{"compound": "the gas-phase ligand exchange WF6 + AlCl3 → WClF5 + AlCl2F", "method": "ωB97X-D3(BJ)", "entropy of the singlet transition state for step 1 of 2 relative to the separated reactants at 298 K and 1 bar [J/(mol K)]": -160.1, "change in zero-point energy from the free reactants to the transition state of step 1 of 2 on the singlet surface [kJ mol⁻¹]": 4.6}
{"compound": "the gas-phase silylation Ir(acac)(cod) + Si2H6 → Ir(SiH3)(cod) + SiH3OC(CH3)(CHC(CH3)(O))", "system": "acac: acetylacetonate, cod: 1,5-cyclooctadiene", "method": "ωB97X-D3(BJ)", "entropy of the singlet transition state for step 1 of 2 relative to the separated reactants at 298 K and 1 bar [J/(mol K)]": -180.4, "change in zero-point energy from the free reactants to the transition state of step 1 of 2 on the singlet surface [kJ mol⁻¹]": 8.0}